DFT results

compound, symmetry, system, theory, remark, result
Nb2Mo5, "I4/mmm, No. 139", -, r2SCAN+SOC, -, density of states within about 0.2 eV of the Fermi energy 0.506 states/eV per atom
Ag3InSe2, "R32, No. 155", on the lattice of Ag3AuSe2, r2SCAN-L, -, density of states within about 0.2 eV of the Fermi energy 0.602 states/eV per atom
Cr2Pd3Pt5, "Pm, No. 6", spins ferromagnetic, AM05, -, density of states within about 0.2 eV of the Fermi energy 1.435 states/eV per atom; electron spin polarization in an energy window around EF 37.82 %; maximum spin magnetic moment on a single atom 2.659 Bohr magnetons
Zr4PtSi4, "C2/m, No. 12", -, HSE, -, density of states within about 0.2 eV of the Fermi energy 0.417 states/eV per atom
NbWMoSe6, "Cm, No. 8", -2% biaxial strain in the (010) plane, GFN1-xTB (tight binding), -, density of states within about 0.2 eV of the Fermi energy 0.787 states/eV per atom
Ta2Nb2Ni5, "Immm, No. 71", on the lattice of Ta2Nb2Ir5, HSE, -, density of states within about 0.2 eV of the Fermi energy 0.662 states/eV per atom
Pd2CuIn, P4/mmm, -1% biaxial strain in the (110) plane, WC, -, density of states within about 0.2 eV of the Fermi energy 0.209 states/eV per atom; average Fermi velocity 6.121 10⁵ m/s
CaCuCl6, "R-3, No. 148", -, r²SCAN, "doubtful: the average over energy may be far from the value at the Fermi level itself, and can even change the other way", density of states within about 0.2 eV of the Fermi energy 0.896 states/eV per atom